First-principles data

Bi₇NbO₂₁Ti₄ (C2) was studied in r²SCAN, static, by perturbation theory, where its max. static d_eff (all polarizations parallel) equals 14.37 pm/V and its powder-averaged static SHG coefficient equals 6.43 pm/V.
InAsO3 (Pnma) was studied in HSEsol, where its calculated bandgap energy equals 3.4 eV.
Within DFT (r2SCAN), Al₄O₇Sn (Pmn2₁) is found to have an ε_∞ (r2SCAN) of 3.04.
Pb₂STe (R-3m) was studied in hybrid DFT (HSE06), where its atomic volume equals 30 Å3/atom.
Within DD-r²SCANH with spin-orbit coupling, GaNaO₄Pt (Imma) is found to have an E_g^dir − E_g (DD-r2SCANH) of 0.00 eV.
Zn2Sn2SbP3 (C2) was studied in hybrid DFT (HSE06), where its calculated bandgap energy equals 1.1 eV.
Within DFT (r2SCAN), AlC₂SnZr₄ (P-6m2) is found to have a net magnetization of 0.0 μB/atom.
Within r²SCAN+rVV10, Br₄CsHg₂ (P1) is found to have a net magnetization of 0.0 μB/atom.